Simulation summary

Q: What does r2SCAN+rVV10 give for the reaction WCl5 → WCl4* + Cl* (dissociative adsorption) on clean Cu(100) (1.01 nm² supercell)?
A: The transition-state Bader charge of the reacting Cu atom is 0.12 e, the transition-state Bader charge of the reacting W atom is 1.54 e and the transition-state Bader charge of the reacting Cl atom is -0.56 e.